Simulation summary

Within ωB97M-V/SMD//B3LYP-D4 with 12 explicit outer waters plus a DLPNO-CCSD(T) correction found without them, the solution-phase equilibrium [As(C$_4$H$_3$O$_6$)(OH)$_3$]⁻ ⇄ [As(C$_4$H$_2$O$_6$)(OH)$_3$]²⁻ + H⁺ (solvent: water) (ligand, in any protonation state: L-tartrate) (remark: the same calculation in ωB97M-V/SMD missed its lab check; the method's mean absolute error on like measurements is 1.9 log units) is found to have a pKa at 25 °C of 3.4.
a free-standing (011) film of 8 cation layers cut from polar orthorhombic (Pca21) ZrO2 (polar axis c, with 1 × (3 O replaced by 2 N) on each face per 38 Å² cell) was studied in r2SCAN+rVV10 (remark: not checked against measurements; includes the effect of the field from its faces' net charge), where its excess stress per face along the cell's 5.27 Å edge (positive if tensile) equals -0.15 N/m, its excess stress per face perpendicular to the cell's 5.27 Å edge (positive if tensile) equals 3.41 N/m and its magnitude of the shear excess stress per face along the cell's 5.27 Å edge equals 0.27 N/m.